DFT results

## CsCuSe in Cmcm, +1.2% uniaxial strain along [100]
MACE-MPA-0+D3(BJ) (machine-learned potential) results
lowest optical phonon at the zone centre (negative if imaginary): 20.37 cm⁻¹